Calculated properties

formation of the neutral aqueous complex [RhCl₃(H₂O)₃] from [RhCl₂(H₂O)₄]⁺ and Cl⁻ with release of H₂O by DLPNO-CCSD(T)/CBS//B3LYP-D4 plus ωB97M-V/SMD solvation with no outer waters (remark: the same calculation in ωB97M-V/SMD missed its lab check; the method's mean absolute error on like measurements is 9.5 log units) → log₁₀ K_bind (25 °C) 11.6
reaction [Co(C₃H₄N₂)(H₂O)₅]³⁺ + C₃H₄N₂ ⇌ [Co(C₃H₄N₂)₂(H₂O)₄]³⁺ + H₂O in aqueous solution, ligand, in any protonation state: imidazole by ωB97M-V/SMD//B3LYP-D4 with no outer waters (remark: this method missed its lab check; the method's mean absolute error on like measurements is 9.3 log units; a species may have a lower form) → log₁₀ K_bind (25 °C) 10.4, standard reaction Gibbs energy at 25 °C -59.3 kJ/mol